[HISS] an As dangling bond (backed by one As, one Ga and one In) with added Cl near the interface of Al2O3 on As-terminated In0.5Ga0.5As(001), 0.9 Å into the In0.5Ga0.5As from interface 1, the upper As-terminated (001) face of In0.5Ga0.5As against Al2O3 (remark: one site in one model; shallow levels aren't counted; a lower structure may be missing; the passivant doesn't stay bonded at the defect; the defect moves or rebonds away from this site): most stable defect charge state with the Fermi energy at the valence-band maximum of In0.5Ga0.5As = -1 e, favored charge state under n-type-limit conditions, E_F = E_C of In0.5Ga0.5As = -2 e